Simulation summary

Task: estimate the r2SCAN+rVV10 result for SiMe3(OH) adsorbed on bare Cu(111) (coverage 1.14 per nm², intact).
Answer: minimum O-Cu distance between adsorbate O and surface Cu 2.16 Å and largest Si-O bond length change upon adsorption 0.035 Å